diamond (C), Sn$_{C}$–v$_{C}$ complex, net spin moment: 1 μB for charge +1, 2 μB for charge 0; DD-r²SCAN; mass-weighted displacement ΔQ between the charge states (+1/0): 0.17 amu^½ Å; largest displacement of an atom between the charge states (+1/0): 0.01 Å
4H-SiC [P63mc], P on C's site next to P on Si's site, on the hexagonal site of C and the quasi-cubic site of Si, net spin 1 μB at charge +1 and 0 μB at charge 0; DFT-r2SCAN (remark: one charge is never the lowest (negative U)); mass-weighted displacement ΔQ between the charge states (+1/0): 1.56 amu^½ Å; largest displacement of an atom between the charge states (+1/0): 0.25 Å
diamond cubic Si [Fd-3m], Al on Si's site next to Ga on Si's site, net spin 0 μB at charge 0 and 1 μB at charge -1; DFT-HSE06; mass-weighted displacement ΔQ between the charge states (0/-1): 2.08 amu^½ Å; largest displacement of an atom between the charge states (0/-1): 0.22 Å
interstitial H near the interface of ZrO2/SiO2 on Si(001), 0.7 Å into the amorphous SiO2 from interface 2, the first interface of SiO2 with ZrO2, bonded to 1 O at charge +1, bonded to 1 Zr at charge -1; DFT-HSE06 (remark: one site in one model; one charge is only metastable; the H stays a proton, with its electrons on the stack's own atoms; its depth differs with its charge; this method missed its lab check; includes rebonding); mass-weighted displacement ΔQ between the charge states (0/-1): 13.2 amu^½ Å
alpha-quartz O$_2$Si [P3$_2$21, #154], v$_{O}$–v$_{O}$ complex, total magnetic moment 1 μB for q = +3 and 0 μB for q = +2, metastable configuration at q = +2; DFT-r2SCAN (remark: one charge is never the lowest (negative U); an unsure charge correction); mass-weighted displacement ΔQ between the charge states (+3/+2): 10.75 amu^½ Å; largest displacement of an atom between the charge states (+3/+2): 1.74 Å
zinc-blende AsGa, O$_{As}$–v$_{As}$ complex, net spin moment: 0 μB for charge 0, 1 μB for charge -1; HISS (remark: one charge is never the lowest (negative U); the same atoms are lower as another defect); mass-weighted displacement ΔQ between the charge states (0/-1): 4.30 amu^½ Å; largest displacement of an atom between the charge states (0/-1): 0.44 Å
m-O$_2$Zr, O$_{i}$ defect, net spin moment: 0 μB for charge 0, 1 μB for charge -1; DFT-HSE06 (remark: one charge is never the lowest (negative U)); mass-weighted displacement ΔQ between the charge states (0/-1): 5.66 amu^½ Å; largest displacement of an atom between the charge states (0/-1): 0.98 Å
wurtzite AlN [P63mc], Pd on Al's site, net spin 1 μB at charge +2 and 2 μB at charge +1; DD-r²SCAN; mass-weighted displacement ΔQ between the charge states (+2/+1): 0.98 amu^½ Å; largest displacement of an atom between the charge states (+2/+1): 0.11 Å
cubic O$_3$Sc$_2$, Zr$_{Sc}$ defect, Sc site, CN = 6 (O), d$_{avg}$ = 2.12 Å, M = 1 μB (q = 0), 0 μB (q = -1); HISS (remark: one charge is never the lowest (negative U)); mass-weighted displacement ΔQ between the charge states (0/-1): 2.01 amu^½ Å; largest displacement of an atom between the charge states (0/-1): 0.13 Å
rutile O$_2$Sn, Ni$_{Sn}$ defect, net spin moment: 3 μB for charge -1, 2 μB for charge -2; DD-r²SCAN (remark: the spin is unsure); mass-weighted displacement ΔQ between the charge states (-1/-2): 1.08 amu^½ Å; largest displacement of an atom between the charge states (-1/-2): 0.08 Å
rutile O$_2$Ti, Re$_{Ti}$ defect, net spin moment: 0 μB for charge +3, 1 μB for charge +2; DFT-r2SCAN (remark: depends on the cell's size); mass-weighted displacement ΔQ between the charge states (+3/+2): 2.33 amu^½ Å; largest displacement of an atom between the charge states (+3/+2): 0.10 Å
O vacancy defect near the polar-face SiO$_2$/4H-SiC interface, model no. 3, 2.3 Å from the C-face 4H-SiC (000-1) interface (interface 2) into the amorphous SiO$_2$, bonded to 2 Si; DFT-HSE06 (remark: one site in one model; one charge is only metastable; this method missed its lab check; includes rebonding); mass-weighted displacement ΔQ between the charge states (+2/0): 9.2 amu^½ Å
beta-Ga2O3 [C2/m], N on O's site next to a vacancy of Ga, on the Ga site with 4 O neighbours at a mean 1.84 Å and the O site with 3 Ga neighbours at a mean 1.87 Å, net spin 0 μB at charge +2 and 1 μB at charge +1; DFT-r2SCAN (remark: one charge is never the lowest (negative U); the same atoms are lower as another defect; it has rearranged away from the named sites); mass-weighted displacement ΔQ between the charge states (+2/+1): 2.81 amu^½ Å; largest displacement of an atom between the charge states (+2/+1): 0.20 Å
BN [F-43m], C on N's site, net spin 1 μB at charge 0 and 0 μB at charge -1; HISS; mass-weighted displacement ΔQ between the charge states (0/-1): 0.68 amu^½ Å; largest displacement of an atom between the charge states (0/-1): 0.13 Å
cubic TeZn [F-43m, #216], v$_{Te}$ defect, net spin moment: 1 μB for charge +1, 0 μB for charge 0; DFT-r2SCAN (remark: one charge is never the lowest (negative U)); mass-weighted displacement ΔQ between the charge states (+1/0): 13.87 amu^½ Å; largest displacement of an atom between the charge states (+1/0): 1.35 Å
monoclinic HfO$_2$, W$_{Hf}$–v$_{O}$ complex, O site, CN = 3 (Hf), d$_{avg}$ = 2.08 Å, M = 3 μB (q = -1), 2 μB (q = -2); DD-r²SCAN (remark: the spin is unsure); mass-weighted displacement ΔQ between the charge states (-1/-2): 2.99 amu^½ Å; largest displacement of an atom between the charge states (-1/-2): 0.17 Å
H interstitial in the interfacial region of Al$_2$O$_3$ on In-terminated (001) InP, 1.5 Å into the InP from interface 2, the lower cation-terminated (001) face of InP against Al2O3, bonded to 1 P at charge +1, bonded to 2 In at charge -1; DFT-HSE06 (remark: one site in one model; one charge is only metastable; this method missed its lab check; includes rebonding); mass-weighted displacement ΔQ between the charge states (+1/-1): 15.9 amu^½ Å
alpha-Al$_2$O$_3$ [R-3c, #167], F$_{O}$–v$_{O}$ complex, net spin moment: 1 μB for charge 0, 0 μB for charge -1; DFT-HSE06; mass-weighted displacement ΔQ between the charge states (0/-1): 1.51 amu^½ Å; largest displacement of an atom between the charge states (0/-1): 0.16 Å
hexagonal GaN, Li$_{Ga}$–Mg$_{Ga}$ complex, net spin moment: 1 μB for charge -2, 0 μB for charge -3; HISS (remark: the pair isn't bound at some charges); mass-weighted displacement ΔQ between the charge states (-2/-3): 1.77 amu^½ Å; largest displacement of an atom between the charge states (-2/-3): 0.24 Å
HfSiO4 [I41/amd], Sn on Hf's site, net spin 0 μB at charge 0 and 1 μB at charge -1; DFT-r2SCAN (remark: one charge is never the lowest (negative U)); mass-weighted displacement ΔQ between the charge states (0/-1): 1.97 amu^½ Å; largest displacement of an atom between the charge states (0/-1): 0.12 Å
O vacancy near the interface of an amorphous SiO$_2$ layer on a MoS$_2$ monolayer, 5.5 Å deep in the a-SiO$_2$ layer measured from interface 2, bonded to 2 Si; HSE06+D3(BJ) (remark: one site in one model; one charge is only metastable; this method missed its lab check; includes rebonding); mass-weighted displacement ΔQ between the charge states (+1/0): 9.2 amu^½ Å
rhombohedral perovskite AlLaO$_3$, N$_{O}$ defect, total magnetic moment 0 μB for q = +3 and 1 μB for q = +2, metastable configuration at q = +3; HISS (remark: one charge is never the lowest (negative U)); mass-weighted displacement ΔQ between the charge states (+3/+2): 7.62 amu^½ Å; largest displacement of an atom between the charge states (+3/+2): 1.18 Å
hexagonal La$_2$O$_3$ [P-3m1, #164], C$_{La}$ defect, net spin moment: 2 μB for charge -3, 1 μB for charge -4; DD-r²SCAN (remark: the same atoms are lower as another defect); mass-weighted displacement ΔQ between the charge states (-3/-4): 3.24 amu^½ Å; largest displacement of an atom between the charge states (-3/-4): 0.16 Å
H_i close to the Ge(001)–HfO$_2$ boundary, 7.0 Å into Ge from interface 1, upper Ge(001)/HfO$_2$ interface, 2 Ge bonds at q = +1, 1 Ge bonds at q = -1; DFT-HSE06 (remark: one site in one model; this method missed its lab check; includes rebonding); mass-weighted displacement ΔQ between the charge states (+1/-1): 8.9 amu^½ Å